DFT results

When P substituting for Se (site 4 of 7) in TiSn3SSe7 in P3m1 (1 in 28) is calculated with r2SCAN (remark: doubtful: the moment doesn't fit the electron count, so bands are partly filled on this k-mesh), the net spin magnetisation per cell is 0.778 μB and the highest spin magnetic moment among all atomic sites is 0.163 μB. When the Te_{Sb} defect in ordered Sc2As0.5Sb0.5Bi in #10 (1-in-4 replacement) is calculated with LDA (remark: doubtful: it includes the strain energy of another functional's geometry), the substitutional energy is -0.7 eV. We ran PET-OMat-S (machine-learned potential) on the yttrium lutetium silicide Y3LuSi4 in #8 and found that its elastic Debye temperature θ_D is 403.8 K. We ran r2SCAN on the In_{Mg} defect in Mg2LaPt2 intermetallic in #10 (1-in-12 replacement) and found that its cell length a is 4.246 Å, its cell parameter along the b axis is 4.274 Å, its lattice constant c is 5.888 Å, its ⟨d⟩ from the doped site to its 8 NNs is 2.872 Å and its change in average atomic volume is 0.530 %. When a (110)-oriented surface of Mg2NiAg intermetallic in #123 (thickness t = 10.8 Å) is calculated with LDA (remark: doubtful: it includes the strain energy of another functional's geometry), the surface energy per unit area is 1.2 J/m². When a (110)-oriented surface of calcium bismuth oxide CaBi2O4 in #12 (thickness t = 13.3 Å) is calculated with SOGGA (remark: doubtful: it includes the strain energy of another functional's geometry), the surface energy per unit area is 0.6 J/m². When LaHBr2 in P63/mmc is calculated with HSE06+D3(BJ), the calculated largest eigenvalue gap in the neighborhood of the Fermi level is 4.939 eV and the calculated HOMO-LUMO energy gap ΔE_HL is 4.939 eV. We ran PBEsol on alpha-Li2IrO3 in C2/m and found that its arithmetic mean of the Voigt and Reuss shear moduli is 60.61 GPa, its Hill Young's modulus E_H is 157.1 GPa, its isotropic Poisson ratio (VRH) is 0.296, its speed of sound (longitudinal, polycrystalline) is 5.145 km/s and its transverse wave speed c_T in a polycrystalline solid is 2.771 km/s. We ran r2SCAN on the Ni_{Co} defect in scandium cobalt zinc germanide ScCo2ZnGe2 in #164 (1-in-12 replacement) and found that its electronic density of states near the Fermi level (within about 0.4 eV) is 0.614 states/eV per atom. We ran HSE06 on the neutral P_{N} defect (site 1 of 2) in Al5N4P in #119 (50-atom supercell, referenced to the pure elements) (remark: doubtful: it includes the strain energy of another functional's geometry) and found that its formation energy is 2.2 eV. When Sc5ZrIn4 in P4/mmm is calculated with r²SCAN+SOC, the electronic density of states near the Fermi level (within about 0.2 eV) is 0.764 states/eV per atom. When Cd substituting for Ga (site 3 of 6) in Ga6TeSe2S3 in P3m1 (1 in 18) is calculated with r²SCAN+D3(BJ), the cell length a is 3.748 Å, the lattice constant c is 23.58 Å, the ⟨d⟩ from the doped site to its 4 NNs is 2.547 Å and the change in average atomic volume is 0.151 %.